crystal & symmetry & case & method & calculated bandgap energy [eV] \\
\hline
trigonal ordered Sc0.5Al0.5N & P3m1, trigonal & uniaxial strain ∥ [0001]: +1.5% & GW (G₀W₀@PBE) & 4.17 \\
hexagonal Co6Ge4Si2Ti & P-6m2, hexagonal & - & LDA & 0.00 \\